{"compound": "monoclinic zirconium tantalum carbide Zr2Ta2C3(31-1)", "space_group": "#12", "method": "r2SCAN", "surface energy [J/m²]": 2.07}
{"compound": "Pt4Au5", "space_group": "I4/mmm", "system": "(109) surface", "method": "r2SCAN+rVV10", "surface energy [J/m²]": 1.58}
{"compound": "orthorhombic NaAuIn2 intermetallic", "space_group": "#63", "system": "(170) facet", "method": "r2SCAN+rVV10", "surface energy [J/m²]": 0.73}
{"compound": "tetragonal MgO4Sb2(100)", "space_group": "#135", "method": "r2SCAN", "surface energy [J/m²]": 0.50}
{"compound": "tetragonal YCu4Zn8 intermetallic", "space_group": "#139", "system": "(321) facet", "method": "r2SCAN", "surface energy [J/m²]": 1.41}
{"compound": "orthorhombic molybdenum beryllium boride Mo2BeB(010)", "space_group": "#38", "method": "r2SCAN", "surface energy [J/m²]": 3.77}
{"compound": "CaAgZn", "space_group": "Pnma", "system": "(210) surface", "method": "r2SCAN", "surface energy [J/m²]": 0.83}
{"compound": "L10 MnGa", "space_group": "P4/mmm", "system": "(100) surface", "method": "r2SCAN", "surface energy [J/m²]": 1.51}
{"compound": "monoclinic yttrium zirconium nitride Y3Zr2N4(201)", "space_group": "#12", "method": "r2SCAN", "surface energy [J/m²]": 1.57}
{"compound": "tetragonal lithium copper indium selenide LiCuIn2Se4(102)", "space_group": "#82", "method": "r2SCAN", "surface energy [J/m²]": 0.48}
{"compound": "Co2TiGe", "space_group": "Fm-3m", "system": "(111) surface", "method": "r2SCAN", "surface energy [J/m²]": 2.54}
{"compound": "tetragonal magnesium zinc sulfide MgZnS2(113)", "space_group": "#115", "method": "r2SCAN+rVV10", "surface energy [J/m²]": 0.90}
{"compound": "Cu2MgSnTe4", "space_group": "I-42m", "system": "(001) surface", "method": "r2SCAN+rVV10", "remark": "may be polar", "surface energy [J/m²]": 0.88}
{"compound": "bcc SF6", "space_group": "Im-3m", "system": "(100) surface", "method": "r2SCAN+rVV10", "surface energy [J/m²]": 0.08}
{"compound": "rhombohedral Sc3Mo4 intermetallic", "space_group": "#166", "system": "(11-20) facet", "method": "r2SCAN", "surface energy [J/m²]": 1.82}
{"compound": "monoclinic BaBiO3", "space_group": "C2/m", "system": "(31-1) surface", "method": "r2SCAN+rVV10", "surface energy [J/m²]": 0.81}
{"compound": "trigonal indium tellurate(11-20)", "space_group": "#150", "method": "r2SCAN", "surface energy [J/m²]": 1.34}
{"compound": "6H-BaFeO3(10-13)", "space_group": "#194", "method": "r2SCAN", "surface energy [J/m²]": 1.03}
{"compound": "Mg3Al2S6", "space_group": "R3", "system": "(01-12) surface", "method": "r2SCAN+rVV10", "surface energy [J/m²]": 0.65}
{"compound": "monoclinic yttrium platinum carbide Y6Pt2C(10-3)", "space_group": "#14", "method": "r2SCAN", "surface energy [J/m²]": 1.12}
{"compound": "monoclinic In2STe2(010)", "space_group": "#9", "method": "r2SCAN+rVV10", "surface energy [J/m²]": 0.41}
{"compound": "trigonal GeIO6Rb(0001)", "space_group": "#149", "method": "r2SCAN", "surface energy [J/m²]": 0.39}
{"compound": "Fe2Be", "space_group": "I4/mcm", "system": "(301) surface", "method": "r2SCAN", "surface energy [J/m²]": 2.73}
{"compound": "Sc6MnBi2", "space_group": "P-62m", "system": "(10-10) surface, no spin", "method": "PBEsol", "surface energy [J/m²]": 1.06}
{"compound": "monoclinic Ag2GeHgSe3Te(111)", "space_group": "#8", "method": "r2SCAN+rVV10", "surface energy [J/m²]": 0.39}
{"compound": "cubic potassium tetrathioantimonate(110)", "space_group": "#217", "method": "r2SCAN+rVV10", "remark": "may be polar", "surface energy [J/m²]": 0.77}
{"compound": "orthorhombic CaCu10Zn2 intermetallic", "space_group": "#69", "system": "(101) facet", "method": "r2SCAN", "surface energy [J/m²]": 1.40}
{"compound": "tetragonal scandium niobium carbide ScNb4C4(310)", "space_group": "#87", "method": "r2SCAN", "surface energy [J/m²]": 1.98}
{"compound": "tetragonal strontium samarium aluminum oxide SrSmAlO4(001)", "space_group": "#107", "method": "r2SCAN", "remark": "may be polar", "surface energy [J/m²]": 1.24}
{"compound": "monoclinic As2CaNiO7(110)", "space_group": "#14", "method": "r2SCAN+U", "surface energy [J/m²]": 0.77}
{"compound": "orthorhombic N8Si5Sr2(101)", "space_group": "#31", "method": "r2SCAN+rVV10", "remark": "may be polar", "surface energy [J/m²]": 2.19}
{"compound": "monoclinic barium indium phosphide BaIn2P2(10-2)", "space_group": "#11", "method": "r2SCAN", "surface energy [J/m²]": 0.60}